{"formula": "gaseous GeH3(hmds)", "case": "name: (bis(trimethylsilyl)amino)germane", "xc": "ωB97X-D3(BJ)", "charge on the Ge atom from Hirshfeld population analysis (HPA) [e]": 0.35, "stockholder (Hirshfeld) charge on each H atom attached solely to the central Ge [e]": -0.07, "Hirshfeld charge on the bis(trimethylsilyl)amido ligand [e]": -0.16}